First-principles data

1. Sr2MnSbO6 (space group I4/m): r2SCAN ρ 5.97 g/cm³, energy above the lowest-energy combination of other phases -7 meV per atom, cohesive energy 5.13 eV per atom
2. VLaN₃ (space group C2/m): r2SCAN shear modulus 58 GPa, modulus of elasticity in tension 151 GPa
3. HfCuSn (space group P63mc): r2SCAN ρ 10.88 g/cm³, energy above the lowest-energy combination of other phases -12 meV per atom, cohesive energy 4.80 eV per atom, DOS at E_F 0.33 per eV per atom
4. RhThSi₃ (space group I4mm), (110)-oriented surface: r2SCAN vacuum work function 4.00 eV
5. NbTi₂O (space group Cmmm), (110)-oriented surface: r2SCAN surface energy γ 2.72 J m-2
6. trigonal Ti₂C (space group R3̄m), nonmagnetic calculation: r2SCAN formation energy from the elements -0.73 eV per atom
7. AlYGe (space group Cmcm): r2SCAN phonon-limited resistivity at room temperature along the most conductive direction (r2SCAN) 14.11 μΩ-cm, ratio of the largest to the smallest principal resistivity calculated with r2SCAN 2.00, electrical resistivity due to phonon scattering at 77 K, calculated with Ziman's formula and the r2SCAN functional 2.45 μΩ-cm, temperature coefficient of resistivity (TCR) due to electron-phonon scattering at room temperature, calculated with r2SCAN 0.371 % per K, r2SCAN Drude scattering time τ at room temperature 15.2 fs, plasma energy ħω_p (r2SCAN) 4.19 eV
8. Sc3Al5O12 (space group Ia-3d): PBE0 computed E_gap 6.65 eV
9. Bi₂SrO₆ (space group P3̄1m), (0001)-oriented surface: r2SCAN (remark: perhaps lowered by a distortion) surface energy γ 1.48 J m-2
10. TaTiC₂ (space group P4/mmm), (110)-oriented surface: r2SCAN surface energy γ 1.68 J m-2
11. SrTeO₃ (space group R3̄): r2SCAN lattice contribution to the thermal conductivity along a at room temperature (Boltzmann transport, r2SCAN functional) 0.87 W/(m K), component of the lattice thermal conductivity tensor along b at room temperature (DFT-r2SCAN, BTE) 0.87 W/(m K), κ_L along c at room temperature (r2SCAN-BTE) 1.03 W/(m K), phonon mean free path at 50% cumulative lattice thermal conductivity at room temperature (BTE, r2SCAN) 11.5 nm, κ_L (avg., isotopically pure, 300 K, r2SCAN-BTE) 0.92 W/(m K), four-phonon scattering rate of heat-carrying phonons normalized to their total rate at room temperature (Boltzmann equation, r2SCAN functional) 29.2 %
12. TiP (space group Fm3̄m): r²SCAN, from the Fermi surface mean plasma frequency 5.80 eV
13. ScNi2Al (space group Fm-3m): r²SCAN+rVV10 K_0 148 GPa
14. PdMoTi₂ (space group P4/mmm): r2SCAN intermediate-to-maximum principal plasma frequency ratio 1, solar-weighted absorptance of a planar surface 38 %, visible light transmittance of a film 200 nm thick 0.00 %, −ε_1/ε_2 at 555 nm 0.18, optical reflectivity at a wavelength of 555 nm 63 %, reflectivity difference ΔR between polarisations at λ = 555 nm 6 points
15. Pa₂Pb₂O₇ (space group Cmmm), gap: HSE06, wavelength: 589, thickness: 500: r²SCAN with independent particles and HSE06's gap, at long wavelengths zero-frequency IPA refractive index n(0) 2.28, long-wavelength birefringence in the independent-particle approximation 0.133
16. Ca5B3N6 (space group Im-3m): r²SCAN+rVV10 formation energy from the elements -1.31 eV per atom